Calculated properties

Calculations on polar Pca2₁ ZrO2 containing Mg on 3.12% of cation sites together with compensating O-site vacancies on 1.56% of O sites ((001) film at 0% biaxial strain, one quasi-random Zr31MgO63 cell, single domain, axis 1 the long one and 3 along the polarization as counted from fluorite) with DFT-PBEsol (remark: not checked against measurements) yield a stiffness tensor element c11 of 347 GPa, a stiffness tensor element c22 of 363 GPa, a stiffness tensor element c33 of 362 GPa, a stiffness tensor element c23 of 123 GPa, a stiffness tensor element c13 of 109 GPa and a stiffness tensor element c12 of 138 GPa.
With PBE0-D3(BJ)//ωB97X-D3(BJ), we obtain for the gas-phase dissociative electron attachment e⁻ + Si(NMe2)3(OEt) → Si(NMe2)3⁻ + OEt (remark: not checked against measurements; a structure keeps a stray imaginary mode) a thermodynamic threshold energy at 0 K of 3.96 eV.